Calculated properties

formula & case & theory & remark & result \\
\hline
(0001) surface of wurtzite CoO bearing 5.7 bridging OH groups per square nanometre, representing cobalt native oxide & reaction O-H* + Mo(cht)(CO)3 → O-Mo(CO)3(cht·H)* (Mo(cht)(CO)3 = tricarbonyl(cycloheptatriene)molybdenum), in-plane cell area 1.40 nm² & optB88-vdW//r2SCAN+rVV10 & r2SCAN+rVV10 missed its lab check on barriers; includes a rearrangement of the surface; the adsorbed molecule has a nearly broken bond; this method nearly closes the oxide's gap & activation barrier (from the adsorbed state) 1.29 eV \\
NH$_2$/H-terminated Si(100)-(2×1) (one of each per dimer, all NH$_2$ on the same side of the dimer row) & MoCl5 adsorbed, A = 1.18 nm², P = 10 Pa & transition-state theory on rev-vdW-DF2//r2SCAN+rVV10 & not checked against measurements; includes a rearrangement of the surface; the adsorbed molecule has a nearly broken bond & log10 of the equilibrium fractional coverage by the intact molecule, ignoring reactions (250 °C) 0.0 \\